r2SCAN-D4//ωB97X-D3(BJ) predicts that gaseous SeMe(NiPr2) (name: (diisopropylamido)(methyl)selenium) (remark: not checked against measurements; the ion is at best metastable) has an adiabatic ionization energy of 6.76 eV.

PBE0-D3(BJ)//ωB97X-D3(BJ) predicts that gaseous WF5(NiPr2) (name: (diisopropylamido)pentafluorotungsten) (remark: not checked against measurements; the ion is at best metastable) has an adiabatic ionization energy of 8.76 eV.

ωB97M-V//ωB97X-D3(BJ) predicts that gaseous NbCl3(OSiMe3) (name: trichloro(trimethylsiloxo)niobium) (remark: not checked against measurements) has an adiabatic ionization energy of 6.92 eV.

ωB97M-V//ωB97X-D3(BJ) gives gaseous CrO2(OH)(OiPr) (name: hydroxo(isopropoxo)dioxochromium) (remark: not checked against measurements; the double hybrid and the other functionals disagree; the ion is at best metastable) an adiabatic ionization energy of 9.89 eV.

ωB97M-V//ωB97X-D3(BJ) predicts that gaseous Mo(O)H(iPr-amd) (name: (N,N'-diisopropylacetamidinato)hydridooxomolybdenum) (remark: not checked against measurements; a ground state's spin is unsure) has an adiabatic ionization energy of 6.58 eV.

ωB97M-V//ωB97X-D3(BJ) predicts that gaseous CrO2H(NMe2) (name: (dimethylamido)hydridodioxochromium) (remark: not checked against measurements; unsure, as CCSD(T) disagrees; the double hybrid and the other functionals disagree; spin-contaminated) has an adiabatic ionization potential with rearrangement of the cation of 6.57 eV.

ωB97M-V//ωB97X-D3(BJ) gives gaseous PdCl2(tmeda) (name: dichloro(tetramethylethylenediamine)palladium) (remark: not checked against measurements) an adiabatic ionization energy of 8.16 eV, an EA (vertical) of 0.37 eV, an EA_adiab of 1.44 eV and an anion vertical detachment energy of 2.37 eV.

r2SCAN-D4//ωB97X-D3(BJ) predicts that gaseous Ag(MeCp) (name: (methylcyclopentadienyl)silver) (remark: not checked against measurements) has an adiabatic ionization energy of 6.85 eV.

r2SCAN-D4//ωB97X-D3(BJ) gives gaseous MnCp(CO)2(NH3) (name: amminedicarbonyl(cyclopentadienyl)manganese) (remark: not checked against measurements; the double hybrid and the other functionals disagree) an adiabatic ionization energy of 6.46 eV and an electron affinity (adiabatic, anion in loosely held pieces) of 0.71 eV.

ωB97M-V//ωB97X-D3(BJ) gives gaseous TiCl3(thf) (name: trichloro(tetrahydrofuran)titanium) (remark: not checked against measurements) an adiabatic ionization energy of 7.23 eV.

ωB97M-V//ωB97X-D3(BJ) gives gaseous TiCl3(NMe2) (name: trichloro(dimethylamido)titanium) (remark: not checked against measurements; the ion is at best metastable) an adiabatic ionization energy of 8.74 eV.

ωB97M-V//ωB97X-D3(BJ) predicts that gaseous YCl2(thf) (name: dichloro(tetrahydrofuran)yttrium) (remark: not checked against measurements) has an adiabatic ionization energy of 5.20 eV.